Within r²SCAN, CoAu5In2Bi2 in P3m1 (at 1 GPa) is found to have a change in volume of -1.194 %.

Within r²SCAN, ScGe3O6H3 in R3m (at 1.5 GPa) is found to have a change in volume of -6.411 %.

GeTiO3 in P4mm (under an applied pressure of 12 GPa) was studied in HSE06, where its change in volume equals -13.08 %.

Within r²SCAN, FeNiF6 in R-3 (under an applied pressure of 8 GPa) is found to have a change in volume of -12.73 %.

MoCl6 in P-31m (at 0.5 GPa) was studied in HSE06+D3, where its change in volume equals -5.827 %.

Within r²SCAN+D3(BJ), C6H4BrNO in P21 (at 1 GPa) (remark: doubtful: two programs disagree under rVV10) is found to have a change in volume of -7.918 %.

Within r²SCAN, Pt5SnSb in P4/mmm (at 3 GPa) is found to have a change in volume of -1.454 %.

Pr2Zr2O5S2 in I4/mmm (under an applied pressure of 10 GPa) was studied in PBEsol, where its change in volume equals -6.546 %.

Within r²SCAN, Ca2Au4GaGe3 in P-4m2 (at 4 GPa) is found to have a change in volume of -4.139 %.

Within r²SCAN+D3(BJ), W3VS6Se2 in P3m1 (at 1 GPa) is found to have a change in volume of -2.043 %.

Mg2PbHg4Se7 in R3m (under an applied pressure of 4 GPa) was studied in HSE06, where its change in volume equals -7.039 %.

Within r²SCAN, Zr4NiGa in P4/mcc (under an applied pressure of 6 GPa) is found to have a change in volume of -4.652 %.

Within r²SCAN, TaVPd in P4mm (at 1.5 GPa) is found to have a change in volume of -0.729 %.

Within HSE06+D3, Bi3SbSeTe5 in R3m (under an applied pressure of 2 GPa) is found to have a change in volume of -5.545 %.

Pb2Mg2SSe3 in P4mm (at 4.5 GPa) was studied in HSE06, where its change in volume equals -7.215 %.

Ti2VMo2 in R-3m (at 6 GPa) was studied in r²SCAN, where its change in volume equals -3.179 %.

Within r²SCAN, Mg3Y3PtCu2 in P-62m (under an applied pressure of 8 GPa) is found to have a change in volume of -9.088 %.

Within PBEsol, Hf2Pt2Co2ZnGa in P-4m2 (under an applied pressure of 3 GPa) is found to have a change in volume of -1.485 %.

ordered Y3Ru2Zn0.5Cd0.5 in P4/mmm (under an applied pressure of 3 GPa) was studied in r²SCAN, where its change in volume equals -3.251 %.

Sc4RhAu2Ga in R-3m (under an applied pressure of 4.5 GPa) was studied in r²SCAN, where its change in volume equals -3.586 %.

CaAuGa6 in P4/mmm (under an applied pressure of 10 GPa) was studied in r²SCAN, where its change in volume equals -10.83 %.

W2CrSe4Te2 in P3m1 (under an applied pressure of 2 GPa) was studied in r²SCAN+rVV10, where its change in volume equals -4.478 %.

Within PBEsol, Ti2Co3Ni2Al3 in P4mm (under an applied pressure of 6 GPa) is found to have a change in volume of -2.989 %.

Mn3Pt2Fe3 in R-3m (under an applied pressure of 4.5 GPa) was studied in PBEsol (remark: not the ground state), where its change in volume equals -2.201 %.

Ba3SiS4O in R3m (at 1.5 GPa) was studied in HSE06, where its change in volume equals -3.425 %.

barium metastannate in R-3 (under an applied pressure of 5 GPa) was studied in HSE06, where its change in volume equals -4.445 %.

Within r²SCAN+D3(BJ), V2Sn3Se10 in P-3m1 (at 2 GPa) is found to have a change in volume of -5.348 %.

Within r²SCAN, TiNi2Si3 in R3m (under an applied pressure of 4.5 GPa) is found to have a change in volume of -2.522 %.

Fe2CoPd3Ni2 in R3m (under an applied pressure of 6 GPa) was studied in r²SCAN, where its change in volume equals -2.963 %.

Within HSE06, PbNiC2O6 in R-3m (under an applied pressure of 2.5 GPa) is found to have a change in volume of -2.719 %.

K2MgCoH6 in P-3m1 (at 2.5 GPa) was studied in r²SCAN, where its change in volume equals -9.031 %.

Within HSE06+D3, Ga6Al2Se5S3 in P3m1 (at 4 GPa) is found to have a change in volume of -10.23 %.